When the 21 Ga atoms in amorphous In-Ga-Zn oxide (In:Ga:Zn = 1:3:6) (defect-free, quenched sample 5) is calculated with r2SCAN (remark: not checked against measurements; a learned potential made the glass), the mean initial-state 1s binding energy of the 15 Ga atoms bound to 4 O minus that of all Ga atoms is 0.06 eV and the mean initial-state 1s binding energy of the 6 Ga atoms bound to 5 O minus that of all Ga atoms is -0.15 eV.